At the rev-vdW-DF2 level, ThPtSi (I41md) shows a formation energy from the elements of -1.17 eV/atom. At the r2SCAN level, rhombohedral W2AlB6 (No. 166) shows a formation energy from the elements of -0.22 eV/atom. According to rev-vdW-DF2, triclinic Sb3AsO6 (No. 1) has a formation energy from the elements of -1.35 eV/atom. According to r2SCAN+D4, orthorhombic BiCuSeCl2 (No. 63) has a formation energy from the elements of -0.73 eV/atom. According to PBEsol, rhombohedral AuSb7Te2 (No. 166) has a formation energy from the elements of -0.01 eV/atom. According to r2SCAN, monoclinic TaV3H4 (No. 12) has a formation energy from the elements of -0.22 eV/atom. At the r2SCAN level, cubic LiHgBi (No. 216) shows a formation energy from the elements of -0.22 eV/atom. According to r2SCAN, BaHI (P4/nmm) has a formation energy from the elements of -1.45 eV/atom. According to r2SCAN+rVV10, monoclinic WTeO5 (No. 4) has a formation energy from the elements of -1.79 eV/atom. According to r2SCAN+rVV10, trigonal CaLa2GeCl4 (No. 164) has a formation energy from the elements of -2.28 eV/atom. According to r2SCAN+rVV10, triclinic SnBr2Cl4 (No. 1) (no spin) has a formation energy from the elements of -0.81 eV/atom. According to r2SCAN, orthorhombic InHfF7 (No. 63) has a formation energy from the elements of -3.50 eV/atom. According to r2SCAN, CuGaGe2P4 (Pc) has a formation energy from the elements of -0.24 eV/atom. According to r2SCAN+rVV10, Mg3PbO (Pm-3m) has a formation energy from the elements of -1.10 eV/atom. At the r2SCAN level, hexagonal PaSe (No. 187) shows a formation energy from the elements of -1.20 eV/atom. At the r2SCAN+rVV10 level, 1T-niobium(IV) telluride (No. 164) shows a formation energy from the elements of -0.51 eV/atom.